First-principles data

bare Ag(111) surface, reaction H2 → H* + H* (dissociative adsorption), 1.15 nm² simulation cell | RPBE//r2SCAN+rVV10 (remark: r2SCAN+rVV10 missed its lab check on barriers) | activation energy with respect to the adsorbed reactant 1.43 eV | transition-state energy relative to the separated reactants 1.48 eV | reverse barrier height Eb,rev 0.50 eV | Ea,overall (largest energy increase from any state to a later one) 1.48 eV
third transition state for F⁻ attack on the Si-N bond of Si(OH)3-NHSiH3, a cluster model of Si3N4, in aqueous solution, 2 further explicit waters, etchant at 1 mol/L, associative path; at this point: H transfer | ωB97M-V/SMD//B3LYP-D4 | Si-N WBO (bond to leaving group) 0.34 | net atomic charge of the silicon centre from intrinsic atomic orbitals 1.88 e | IAO-derived partial atomic charge on the N being displaced -0.95 e
a-SiO2 with 4.1 surface OH sites per nm², etch step (*O)2SiF2 + HF(g) + iPrOH(g) → (*O)SiF3 + *OH + CH3(CH(CH3)(OH))(g) (HF breaking the Si-O back bond, with iPrOH as the proton's relay; once the site has reacted with 1 HF), Si center, neighbors before reaction F (1.57 Å), F (1.58 Å), O (1.60 Å) and O (1.61 Å), scission of the 1.61 Å bond, 1.45 nm² cell | transition-state theory on rev-vdW-DF2//r2SCAN+rVV10 (remark: r2SCAN+rVV10 missed its lab check on barriers; one patch of a glass that a learned potential made; one site of one small amorphous model; the products lie above the transition state; the surface is metastable, as it has a lower form) | log₁₀[k(25 °C)/s⁻¹] for reaction from the adsorbed complex 2.4 | log₁₀[k(250 °C)/s⁻¹] for reaction from the adsorbed complex 6.9 | log₁₀[k(600 °C)/s⁻¹] for reaction from the adsorbed complex 9.3
amorphous In-Ga-Zn oxide (In:Ga:Zn = 1:1:4), O atom (bonded to 1 Ga and 3 Zn; 2.83 Å from the defect) at an O vacancy holding one H (charge -1; as H on metal; the missing O was bonded to 1 Ga and 2 Zn; nearest metals Ga at 1.6 Å, Zn at 1.7 Å, Zn at 2.3 Å, Zn at 3.1 Å and Zn at 3.2 Å) | LAK on r2SCAN geometries (remark: such values missed their lab check; a learned potential made the glass; metals trap two of the electrons, and in HSE06 such forms are almost never as stable as charge +1) | ¹⁷O NMR quadrupolar coupling parameter C_Q 2.47 MHz
wurtzite GaN, (F_N–Sn_Ga) defect complex, most stable configuration of each charge state | DD-r2SCAN (remark: not checked against measurements) | lowest principal elastic dipole moment at charge +1 and EF = Ev (positive sign: defect expands the lattice) 11.3 eV | middle of the three eigenvalues of the elastic dipole P, charge state q = +1, Fermi level pinned at the VBM, P > 0 for expansion 13.7 eV | maximum eigenvalue of the elastic dipole tensor Pij for q = +1 and EF = E_VBM (positive = expansive) 17.4 eV
2H-AlN, (Ca_Al–Si_Al) defect complex, charge +1, C1 symmetry, atom: the defect's Si, with 4 N as neighbours | r²SCAN | Einstein frequency along the stiffest axis (all other atoms fixed) 600 cm⁻¹ | Einstein wavenumber along the intermediate principal axis (all other atoms fixed) 543 cm⁻¹ | single-atom vibrational frequency in the softest direction with all other atoms frozen 527 cm⁻¹
reaction Pt(MeCp)(CH3)3(g) → Pt(s) + 5 C(s) + 4 CH4(g) | r2SCAN+rVV10//rev-vdW-DF2 (remark: this method missed its lab check, putting depositions too far uphill) | electronic energy change of the reaction, ΔE -4.99 eV | thermodynamic driving force as ΔG of reaction at 200 °C, each gas at 1 bar -6.66 eV | thermodynamic driving force as ΔG of reaction at 300 °C, each gas at 1 bar -6.97 eV | thermodynamic driving force as ΔG of reaction at 400 °C, each gas at 1 bar -7.27 eV
reaction HI* → H* + I* on Si-terminated MnP-type RhSi(011) (axes b < a < c) precovered with 8.8 I per nm², periodic surface cell of 1.58 square nanometres | RPBE//rev-vdW-DF2 (remark: the layer rearranges into a higher form than its reference, and a lower one may exist; the barrier may be too high, as the path starts above the reactants' lowest state; the barrier may be too low, as DFT didn't follow the whole path) | reverse activation barrier from the separately adsorbed products 0.60 eV
clean RuAl(110), ordered monolayer of the carboxylic acid C12H22O2 (R-COOH → RCOO* + ½ H2, R = undec-10-enyl), 2-molecule cell, 5.32 molecules/nm² | rev-vdW-DF2 (remark: this kind of calculation missed its lab check; r2SCAN+rVV10's magnetism here may be an artefact; such tilts were far too large) | mean chain tilt from the substrate normal 28 °
rhombohedral Bi2Te3 (space group R-3m, #166), Sn_Te center, at the 6c lattice site, which has 3 bismuth and 2 tellurium atoms as neighbours (mean distance 3.36 Å) | HSE06 (remark: a charge may not be stable; this method missed its lab check on levels) | zero-phonon line (ZPL) for hole capture at q = -1 0.49 eV
Ge(100)-(2×1):Br with one Br per dimer atom, etch step (*Ge)GeBr3 + HBr(g) → *GeH + GeBr4(g) (HBr breaking the last Ge-Ge back bond; once the site has reacted with 2 Br2), lateral cell size: 1.28 nm² | r2SCAN+rVV10 (remark: includes the strain of a crowded layer; may include the relief of strain in an etched pit; other bonds change too) | ZPE(separated products) − ZPE(separated reactants) 0.05 eV
As vacancy near the interface of pseudomorphic In0.5Ga0.5As on InP(001), 6.6 Å into the In0.5Ga0.5As from interface 1, at a site bonded to 2 Ga + 2 In, Fermi level at the VBM of In0.5Ga0.5As, against grey As | HSE06 (remark: one site in one model; not converged with the cell's size; not checked against measurements) | formation energy (q = -1) 3.59 eV
hexagonal La2O3 (space group P-3m1, #164), Sc_La center, charge -1, spin 1/2, about Cs symmetry, nucleus: Sc with 4 O at 2.00 to 2.02 Å, part of the defect, 3.52 Å from the atom with the most spin | HSE06 (remark: transition-metal guests' couplings missed their lab check; the cell is far too small for this state) | ⁴⁵Sc HFC principal component Aii (smallest by absolute value) 10.7 MHz | principal ⁴⁵Sc hyperfine coupling constant (second largest in magnitude) 12.2 MHz | largest-magnitude principal value of the ⁴⁵Sc hyperfine tensor 12.3 MHz | core spin-polarisation part of the isotropic HFCC of scandium-45 -1.70 MHz
interstitial Y in p-OSG (SiCOH), CH3/Si = 2/3, charge state +1, EF at midgap, averaged over the lowest-energy site of each cell | PBEsol on r2SCAN geometries (remark: not checked against measurements; the glass is a bond-switching model) | solution energy referenced to bulk Y -0.95 eV | solution energy relative to a free yttrium atom -5.56 eV
Ca on Ga's site with added H near the interface of Al2O3 on GaN(0001), 3.3 Å into the GaN from interface 1, the Ga face, (0001), of GaN against Al2O3 | r²SCAN (remark: one site in one model; not checked against measurements) | Eb(H) at constant q = +1 (vs. free H atom, Eb > 0 means bound) 3.52 eV
an extra Zn atom in amorphous Y2O3, charge +1, Fermi level at mid-gap, mean over cells' lowest sites | r²SCAN (remark: not checked against measurements; a learned potential made the glass; the glass settled further in some cells) | solution energy referenced to bulk Zn 0.24 eV | solution energy relative to a free zinc atom -1.24 eV
SiCl2* → SiCl* + Cl* on O-precovered, Si-terminated Mo3Si(110) (11.8 O/nm²), periodic surface cell of 1.35 square nanometres | harmonic transition-state theory on rev-vdW-DF2 (remark: this method missed its lab check on clean surfaces' barriers; the layer has a lower arrangement that the search missed; the saddle has no imaginary mode on a rigid slab; the surface itself rearranges; the layer rearranges into a higher form than its reference, and a lower one may exist; any barrier to entering the layer is left out) | log10 of the reactive sticking probability at 300 °C, assuming no blocking by the layer 0.0
the aqueous cleavage of the Si-Si bond of SiH3-SiH3 (a cluster model of silicon) by water, 2 further explicit waters, in pure water, an alternative to the lowest path found, direct path with no adduct | r2SCAN-D4/SMD//B3LYP-D4 (remark: this method missed its lab check) | ΔG‡(25 °C, largest rise from reactants or any earlier minimum) 152.0 kJ mol⁻¹
C_i near the a-SiO2/a-InGaZnO4 interface, 1.4 Å deep in a-InGaZnO4 from interface 2, 1 Ga + 2 O bonded in charge state +2, 2 O + 1 Zn bonded in charge state 0 | HISS (remark: one site in one model; a metastable level in HSE06; includes a wider rearrangement of the stack; the defect moves or rebonds away from this site; not converged with the cell's size; the same calculation in HSE06 missed its lab check) | (+1/0) charge transition level above the VBM of amorphous InGaZnO4 1.95 eV
2H-MoTe2 (space group P63/mmc, #194), I_Te center | G0W0@r2SCAN + r2SCAN+rVV10 relaxation energies (remark: not converged with the cell's size; not checked against measurements) | (+1/0) defect level above the top of the valence band 0.90 eV
zincblende InP, P_In center, +1 charge state, Td symmetry | r²SCAN (remark: the structure changed as it relaxed; the cell may be too small) | average P–P bond length over 4 bonds to the defect P in a 64-site supercell with one k-point 2.347 angstrom | net integrated spin magnetization 1 Bohr magnetons
vitreous La2Si2O7, reaction Si-O + H2S → Si-SH + H-O of one molecule with one Si-O bond, for one representative 1.66 Å Si–O bond, attacked Si coordinated by 4 O, leaving O by 2 Si, Si–O–Si angle 118° | r2SCAN on r2SCAN+rVV10 geometries (remark: barely checked against measurements; a learned potential made the glass; other bonds change too; probably about 0.2 eV too low, to judge by coupled cluster on molecules; the search is unsure in glasses with a metal; the highest of 2 saddles; includes the molecule's move from another atom, where it may react more easily; a higher saddle may lie on the way) | transition-state energy above the molecule's lowest state beside the bond 1.04 eV
gaseous La(NH2)(OEt)2, name: amidodiethoxolanthanum | PBE0-D3(BJ)//ωB97X-D3(BJ) (remark: not checked against measurements) | vertical ionisation energy (VIE) 8.07 eV | adiabatic ionization energy 7.35 eV | vertical electron affinity 0.35 eV | adiabatic electron affinity EA_ad 0.44 eV | negative-ion vertical detachment energy 0.56 eV
the reaction Al(CH3)3I* + MoO2I* → Al(CH3)2I* + MoO2(CH3)I* on Mo(111) | RPBE//rev-vdW-DF2 (remark: a pose with a barely broken bond is lower; the path may rise further; only an estimate, as no saddle converged) | E_act vs. separately adsorbed reactants 1.22 eV